Computed values

compound & space group & system & lab value & functional & net spin moment [μB/atom] \\
\hline
VHfSSe₃ & P3m1 & [112̄0] axis strained uniaxially by +2% & - & DFT-LDA & 0.2 \\
VHfTaTe₆ & P3m1 & - & - & DFT-LDA & 0.1 \\
Ba₂SrNiP₃ & Cmce & - & - & DFT (PBE) & 0.0 \\
FePt₂Cu & Pmmm & [010] axis strained uniaxially by -1% & - & DFT (PBEsol) & 0.0 \\
Cs₂CuCrF₆ & I4/mmm & - & - & DFT (r2SCAN) & 0.0 \\
SrCoOS & Pmmm & at 6 GPa & - & DFT (PBE) & 0.5 \\
L12 Pd3Fe & Pm-3m & - & saturation moment per atom = 1.1 μB (Cu3Au type, atomically ordered, low temperature) & PW91 & 1.1 \\
CoAg₃ & Pmm2 & - & - & DFT (r2SCAN) & 0.5 \\